Simulation summary

amorphous SiO2 with 4.1 OH per nm², carrying the product of O-H* + Ru(dmpd)2 → O-Ru(dmpd)* + Hdmpd, reaction Ru(dmpd)* + H2 → RuH* + Hdmpd, 1.45 nm² cell, gas at 10 Pa | transition-state theory on ωB97M-V//r2SCAN+rVV10 (remark: not checked against measurements; one patch of a glass that a learned potential made; the precursor's own reaction is doubtful; the slab has a lower form) | Arrhenius activation energy for product desorption into the gas phase at 250 °C 2.34 eV | lg(k_des/s⁻¹) for gaseous product desorption, T = 250 °C -1.9